compound & space group & case & functional & remark & formation energy [eV] \\
\hline
rhombohedral Al3Mo2V2 & R-3m, #166 & neutral Va_Mo, 28-atom cell, from the pure elements & rSCAN & doubtful: it includes the strain energy of another functional's geometry & 1.98 \\
tetragonal Al3InSr2Zn4 & P-4m2, #115 & neutral Al_i, 30-atom cell, from the pure elements & BEEF-vdW & doubtful: it includes the strain energy of another functional's geometry & 1.77 \\
KIrS2 & R-3m & neutral K vacancy, 28-atom cell, from the pure elements & LDA & doubtful: it includes the strain energy of another functional's geometry & 2.30 \\
tetragonal GaIr2SiSr2 & P4mm, #99 & neutral Ar_i, 24-atom cell, from the pure elements & PET-MAD-S 1.6 (machine-learned potential) & - & 2.31 \\
trigonal Ba3LiO9Ru2 & P-3m1, #164 & neutral Va_O (next to 2 Ru), 30-atom cell, from the pure elements & HSE06 & doubtful: it includes the strain energy of another functional's geometry & 1.90 \\
monoclinic Be2Te3Zn & Cc, #9 & neutral Zn_Be (site 1 of 2), 36-atom cell, from the pure elements & MACE-MPA-0 (machine-learned potential) & - & -0.09 \\
trigonal Mo3Se7TaTe & P3m1, #156 & neutral Va_Mo (site 1 of 3), 36-atom cell, from the pure elements & rVV10 & - & 3.35 \\
monoclinic InN7Sc4Y2 & C2/m, #12 & neutral Va_Y, 42-atom cell, from the pure elements & TM & doubtful: it includes the strain energy of another functional's geometry & 8.99 \\
rhombohedral PtS4Se3Y8 & R-3m, #166 & neutral B_i, 32-atom cell, from the pure elements & r2SCAN+SOC & doubtful: it includes the strain energy of another functional's geometry & 2.60 \\
orthorhombic F2HNa & Pnnm, #58 & neutral Va_H, 32-atom cell, from the pure elements & HSE06 & doubtful: it includes the strain energy of another functional's geometry & 3.96 \\
tetragonal Al3MoRu4 & P4/mmm, #123 & neutral Al_Ru, 32-atom cell, from the pure elements & HSE06 & doubtful: it includes the strain energy of another functional's geometry & 1.14 \\
SnGeSi2O8 & P-4 & neutral Sn-on-Si antisite, 24-atom cell, from the pure elements & r2SCAN+D3(BJ)-ATM & - & 5.02 \\
monoclinic Ca2GaPt2Sn3 & Cm, #8 & neutral Ga_Pt (next to 3 Ca, 2 Ga and 4 Sn), 32-atom cell, from the pure elements & r2SCAN & doubtful & 1.85 \\
Ta2VMoC2 & P3m1 & neutral C interstitial, 24-atom cell, from the pure elements & PET-OMat-S (machine-learned potential) & - & -0.06 \\
Ca2Ag3Ga4Al & P-4m2 & neutral Ag vacancy (5-fold site), 30-atom cell, from the pure elements & PBEsol & - & 0.92 \\
hexagonal C2GaZr3 & P6_3/mmc, #194 & neutral Zr_i, 36-atom cell, from the pure elements & LDA & doubtful: it includes the strain energy of another functional's geometry & -0.05 \\